Simulation summary

compound & symmetry & case & theory & remark & result \\
\hline
gas-phase dissociation As(SMe)3⁻ → As(SMe)2 + SMe⁻ & - & - & ωB97M-V//ωB97X-D3(BJ) & not checked against measurements & dissociation energy at 0 K 1.05 eV \\
IrO2 & P42/mnm & In migration by the vacancy mechanism, on Ir's site, paired with a vacancy of Ir & r2SCAN meta-GGA & - & Bader charge of In (at the transition state) 2.05 e; magnetic moment of In (at the transition state) 0 μB; relaxation volume (at the transition state) 10.0 Å³; shortest In-O distance (at the transition state) 2.06 Å \\
a-In-Zn-O (cation ratio In:Zn = 1:1) & - & O atom (bonded to 2 In and 2 Zn at 1.92 to 2.17 Å), quenched structure 6, no defects & LAK on r2SCAN geometries & such values missed their lab check; a learned potential made the glass & quadrupole coupling C_Q of ¹⁷O 1.89 MHz \\
tetragonal SrTiO3 & I4/mcm, #140 & Cr-for-Ti substitution, net spin moment: 2 μB for charge 0, 3 μB for charge -1 & HISS & depends on the cell's size; may include a distortion of the host itself; this method missed its lab check & transition level above valence band (0/-1) 1.38 eV; transition level below conduction band (0/-1) 2.68 eV \\
amorphous In-Ga-Zn-O (In:Ga:Zn = 3:2:1) & - & O atom (of a hydroxyl; neighbours In at 2.23 Å (which has 6 O), In at 2.27 Å (6 O), In at 2.27 Å (6 O); H at 0.972 Å; 0.97 Å from the defect) at interstitial H (charge -1; as a hydroxyl; nearest metals In at 2.6 Å, In at 2.6 Å, Ga at 2.7 Å, In at 2.7 Å and Ga at 3.0 Å) & LAK on r2SCAN geometries & such values missed their lab check; a learned potential made the glass; it may ionize in a larger cell; metals trap two of the electrons, and in HSE06 such forms are almost never as stable as charge +1 & quadrupole coupling C_Q of ¹⁷O -5.50 MHz; field-gradient asymmetry η 0.25 \\
a-In-Zn-O (cation ratio In:Zn = 1:3) & - & O atom (bonded to 2 In and 2 Zn; 3.44 Å from the defect) at interstitial H (charge +1; as a hydroxyl; nearest metals Zn at 2.3 Å, Zn at 2.5 Å, In at 2.8 Å, In at 2.8 Å and In at 3.0 Å) & r2SCAN meta-GGA & not checked against measurements; a learned potential made the glass; includes a lasting rearrangement of the glass; without the cell's charged background, about 0.2 eV higher per unit of positive charge; with the core hole its sign may differ & initial-state O 1s binding-energy shift (relative to its element's mean in the defect-free film) -0.05 eV; initial-state O 1s binding-energy shift (relative to the same atom without the defect) -0.05 eV \\
diamond cubic Si & - & substitutional C dopant adjacent to a substitutional Bi dopant, charge 0, spin 1/2, about C3v symmetry, nucleus: Si with 4 Si at 2.35 to 2.36 Å, 3.45 Å from the atom with the most spin, mean of 3 alike & r2SCAN on HSE06 geometries & - & net spin on the atom (in its Voronoi cell) 0.013 electrons \\
SiHCl3 adsorbed on Ni-terminated δ-Ni2Si(100) (axes b < a < c) precovered with 22.9 Ni per nm² & - & 1.05 nm² cell & rev-vdW-DF2 & an adsorbed state may be short-lived; it may split as it lands & shortest bond from adsorbate Cl to surface Ni 2.31 Å; longest Cl-Si bond length within the adsorbate 2.09 Å; Si-H bond length within the adsorbate 1.48 Å \\
TaN & P-6m2 & K on Ta's site, rich limits set by the pure elements or spontaneous vacancies, ignoring other compounds & RPBE on r2SCAN geometries & not checked against measurements; a structure wasn't relaxed in its final electronic state & solution energy (Ta-rich, K from bulk K) 6.96 eV; solution energy (N-rich, K from bulk K) 5.07 eV \\
non-crystalline In2O3 & - & O atom (bonded to 3 In; 2.69 Å from the defect) at an O vacancy with one H 2.6 Å away (charge -1; as H on metal; the missing O was bonded to 4 In; the metals nearest to the vacant site are In at 1.8 Å, In at 2.1 Å, In at 2.3 Å, In at 3.0 Å and In at 3.9 Å) & HSE06 on r2SCAN geometries & such values missed their lab check; a learned potential made the glass; it may ionize in a larger cell; metals trap two of the electrons, and in HSE06 such forms are almost never as stable as charge +1 & quadrupole coupling C_Q of ¹⁷O 3.88 MHz \\
As on the Ga sublattice near the interface of an In0.5Ga0.5As film pseudomorphic to InP(001) & - & distance from interface 1 into In0.5Ga0.5As = 2.3 Å, 4 bonds to As & HISS & one site in one model; shallow levels aren't counted & stable charge with the Fermi level at the VBM of In0.5Ga0.5As 2 e; stable charge with the Fermi level at the CBM of In0.5Ga0.5As 0.00 e \\
bare Ge(100), with buckled dimers (p(2×2)) & - & Cl atom (bonded to Si, and to Ge of the surface) of intact adsorbed Si2Cl6, coverage 0.78 per nm² & r2SCAN ΔSCF on r2SCAN+rVV10 geometries & not checked against measurements; at best metastable, as a reacted form is lower & core-level Cl 2p3/2 binding-energy shift (relative to Cl bonded to Si in gaseous Si2Cl6) -2.02 eV; initial-state part of the Cl 2p3/2 shift (relative to Cl bonded to Si in gaseous Si2Cl6) 0.33 eV; final-state (screening) part of the Cl 2p3/2 shift (relative to Cl bonded to Si in gaseous Si2Cl6) -2.35 eV \\
4H-SiC & - & Cl-for-C substitution adjacent to an As-for-Si substitution, 4H polytype, charge -1, spin 1/2, on the hexagonal site of C and the hexagonal site of Si, about C1 symmetry, nucleus: Si with 3 C at 1.83 to 1.84 Å and 1 Cl at 2.40 Å, with the most spin & PBEsol on HSE06 geometries & the isotropic part lacks core polarization & isotropic ²⁹Si hyperfine coupling a -61.6 MHz; axial ²⁹Si hyperfine coupling b (A∥ = a + 2b) -29.9 MHz \\
reactant complex of the gas-phase abstraction Pt(acac)2 + Cl → Pt(CH3C(O)CHC(CH2)O)(acac) + HCl & - & doublet; acac: acetylacetonate & ωB97M-V//ωB97X-D3(BJ) & not checked against measurements & enthalpy at 298 K relative to the separated reactants -123.9 kJ/mol \\
gas-phase silylation Ti(N(CH3)2)2Cl2 + Si2H6 → Ti(N(CH3)2)(SiH3)Cl2 + SiH3N(CH3)2 & - & - & ωB97M-V//ωB97X-D3(BJ) & - & Eckart tunneling factor at the highest transition state (100 °C) 1; Eckart tunneling factor at the highest transition state (200 °C) 1; Eckart tunneling factor at the highest transition state (300 °C) 1; Eckart tunneling factor at the highest transition state (400 °C) 1 \\
near-interfacial Ti atom occupying one Si site in a stack of SiO2 on the polar planes of 4H-SiC & - & 1.3 Å deep in 4H-SiC from interface 2, SiO2 on the (000-1) C face, 4-fold C-coordinated site & HSE06 hybrid DFT & one site in one model & vertical level above valence band of 4H-SiC (charge +1 to 0) 0.82 eV; relaxation energy after the vertical transition (charge +1 to 0) 0.66 eV; mass-weighted displacement ΔQ between the charge states (+1/0) 1.4 amu^½ Å \\
W(110) with one atom added on the surface & - & added W atom (originally bonded to 4 W) carrying 2 CO, cell area 1.77 nm² & r2SCAN+rVV10 & a state may be metastable & Bader charge of the W atom 0.71 e; total Bader charge of the ligands -2.36 e; outward displacement of the W atom 0.14 Å; length of the W atom's shortest bond to the surface 2.52 Å; number of the W atom's remaining bonds to the surface 4 \\
aqueous-phase reaction ScCl2(H2O)-NHSc(OH)2(H2O) + H2O2 breaking the Sc-N bond but not the O-O bond of H2O2 (cluster model of ScN) & - & explicit solvation by 3 further H2O, 1 mol dm⁻³ etchant, mechanism in which the metal first coordinates the new ligand & PBE0-D3(BJ)/SMD//B3LYP-D4 & this method missed its lab check; in ωB97M-V/SMD it lies below a neighboring minimum, so is no barrier from that side; includes the metal's uptake of water; the metal may hold too few waters; forms with a further bridge, which can be much lower, were left out & Gibbs energy of the second transition state relative to the separated reactants (H transfer, 25 °C) -82.4 kJ/mol \\
reaction Ru(acac)2(CO)2* → Ru(acac)2(CO)* + CO* on Ru(10-15) precovered with 1.2 acac per nm² & - & 1.69 nm² cell, acac: acetylacetonate & r2SCAN+rVV10//rev-vdW-DF2 & the same calculation in rev-vdW-DF2 missed its lab check on clean surfaces' barriers & activation barrier from the adsorbed reactant 0.65 eV \\
clean MgO(100) & - & surface Mg atom (bonded to 4 O, and to 2 F of the adsorbate; level with the adsorbate-free surface's top heavy atom; one of 2 alike) beside reacted hexafluorobutadiene (split into C4F5 (on Mg and O) and F (on Mg)), adsorption density 0.71 nm⁻² & r2SCAN+rVV10 & other products may be lower & shortest bond length Mg-O 2.01 Å; longest bond length Mg-O 2.14 Å; shortest bond length Mg-F (to the adsorbate) 2.11 Å; longest bond length Mg-F (to the adsorbate) 2.24 Å \\
α-Al2O3 & R-3c & Ca on Al's site next to interstitial Cu, charge -1, spin 1/2, about C3 symmetry, nucleus: O with 4 Al at 1.85 to 1.99 Å, 3.45 Å from the atom with the most spin, mean of 3 alike & PBEsol on HSE06 geometries & this charge is never the stable one & isotropic ¹⁷O hyperfine coupling a -12.7 MHz; axial ¹⁷O hyperfine coupling b (A∥ = a + 2b) -0.34 MHz; quadrupole coupling eQVzz/h of ¹⁷O 2.45 MHz; net spin on the atom (in its Voronoi cell) 0.005 electrons \\
polar orthorhombic (Pca21) HfO2 with Ba on 6.25% of the cation sites and compensating vacancies on 3.12% of the O sites & - & (111) film at 0% biaxial strain, one quasi-random Hf30Ba2O62 cell & r2SCAN+rVV10 & - & volume per cation site 33.73 Å³; mean polar displacement of the anions from their fluorite sites 0.295 Å; mean in-plane stress (positive if tensile) -0.2 GPa \\
amorphous In-Ga-Zn oxide (In:Ga:Zn = 3:1:1) & - & O atom (bonded to 1 In and 2 Ga; to 2 In and 2 Ga without the defect; 3.76 Å from the defect) at interstitial H (charge -1; as a hydroxyl; nearest metals Ga at 2.5 Å, In at 2.6 Å, In at 2.6 Å, Ga at 2.6 Å and In at 3.1 Å) & HSE06 on r2SCAN geometries & such values missed their lab check; a learned potential made the glass; metals trap two of the electrons, and in HSE06 such forms are almost never as stable as charge +1 & quadrupole coupling C_Q of ¹⁷O 5.41 MHz \\
glassy GeSe & - & reaction Ge-Ge + CH3OH → Ge-OCH3 + H-Ge of one molecule with one Ge-Ge bond, mean of representative bonds, n = 3 & rev-vdW-DF2 on r2SCAN+rVV10 geometries & the same calculation in r2SCAN+rVV10 missed its lab check on reaction energies; a learned potential made the glass; many such bonds gave no path; at some sites the attacked bond doesn't fully break; at some sites it includes a lasting rearrangement of the glass & reaction energy (from the free gas and the empty glass, negative if favourable) 1.28 eV \\
NiAl & Pm-3m, #221 & zinc atoms randomly occupying aluminum lattice sites, defect-to-lattice-site ratio 6.1:100, corresponding to 12% of the aluminum positions & DFT (PBEsol) & - & root-mean-square displacement of the atoms from their lattice sites 0.02 Å; largest principal strain against the perfect crystal at equal volume (in any cell, uncertain by up to 2 points) 0.2 % \\
gaseous CH2CHNCCH2 & - & 10 Pa diluted in 100 Pa N2 & unimolecular rate theory on ωB97M(2)//PBE0-D3(BJ) & the same calculation in ωB97M-V missed its lab check on main-group rates; faster routes may be missing & log10 of an upper bound on the total one-step unimolecular decomposition rate in s⁻¹ (100 °C) -20.5; log10 of an upper bound on the total one-step unimolecular decomposition rate in s⁻¹ (200 °C) -12.4; log10 of an upper bound on the total one-step unimolecular decomposition rate in s⁻¹ (300 °C) -7.2; log10 of an upper bound on the total one-step unimolecular decomposition rate in s⁻¹ (400 °C) -3.8; temperature at which an upper bound on the total one-step unimolecular decomposition rate reaches 0.01 s⁻¹ 470 °C \\
reaction chd* → cyclo[CH2CHCHCHCHCH]* + H* on Ir(111) precovered with 3.1 acac per nm² & - & 1.61 nm² cell, acac: acetylacetonate, chd: 1,3-cyclohexadiene & harmonic transition-state theory on optB88-vdW//rev-vdW-DF2 & the same calculation in rev-vdW-DF2 missed its lab check on clean surfaces' barriers; the layer has a lower arrangement that the search missed; the layer rearranges into a higher form than its reference, and a lower one may exist; the search may have missed a lower arrangement of the layer; may be too fast, as any rise to the separated fragments isn't counted & log10 of the forward rate constant in s⁻¹ (200 °C) -2.8; log10 of the forward rate constant in s⁻¹ (300 °C) -0.7; log10 of the forward rate constant in s⁻¹ (400 °C) 0.9; log10 of the reaction probability per collision from the gas (300 °C, if the layer doesn't block it) -12.1 \\
amorphous WO3 & - & reaction W-O + H2S → W-SH + H-O of one molecule with one W-O bond, at one 1.7 Å bond picked for a low transition state, with the attacked W bonded to 4 O, and the leaving O to 1 W & PBE0-D3(BJ) on r2SCAN+rVV10 geometries & barely checked against measurements; a learned potential made the glass; other bonds change too; its cells are open ones, with large voids; probably about 0.2 eV too low, to judge by coupled cluster on molecules; the search is unsure in glasses with a metal; the attacked bond doesn't fully break & transition-state energy (relative to the free gas and the empty glass) -0.17 eV \\
monoclinic ZrO2 & P21/c, #14 & C-for-O substitution, O site with Zr coordination number 4 and average bond distance 2.21 Å, supercell moment 1 μB for charge -1, 0 μB for charge -2 & HISS & one charge is never the lowest (negative U); this method missed its lab check & transition level above valence band (-1/-2) 3.49 eV; transition level below conduction band (-1/-2) 2.65 eV \\
adsorbate-free Mo(110) & - & C atom (bonded to H and 2 C, and to Mo of the surface) of intact adsorbed RuCp2, adsorption density 0.89 nm⁻² & RPBE ΔSCF on r2SCAN+rVV10 geometries & not checked against measurements; partly dissociated, with a bond stretched by over 18% & core-level C 1s binding-energy shift (relative to C bonded to H, 2 C and Ru in gaseous RuCp2, after adding the adsorbate-free surface's work function) -1.65 eV \\
amorphous In-Ga-Zn-O (In:Ga:Zn = 1:1:4) & - & Zn atom (bonded to 4 O; 3.07 Å from the defect) at interstitial H (charge +1; as a hydroxyl; nearest metals Zn at 2.3 Å, Ga at 2.4 Å, Zn at 2.5 Å, Ga at 2.6 Å and Zn at 3.1 Å) & r2SCAN meta-GGA & such values missed their lab check; a learned potential made the glass; includes a lasting rearrangement of the glass & quadrupole coupling C_Q of ⁶⁷Zn -11.0 MHz; field-gradient asymmetry η 0.43 \\
twofold-coordinated N with a dangling bond (bonded to two Si) near the Si3N4/Si(001) interface & - & 0.0 Å into the Si from interface 2, total charge -1, reaction: N-H + H in a bond of the channel → bare N + H2 & HSE06 hybrid DFT & one path at one site in one model; the bonds that change differ from those named; the end is hardly a minimum; not checked against measurements & reverse barrier 0.02 eV; reaction energy (final less initial state) 1.27 eV \\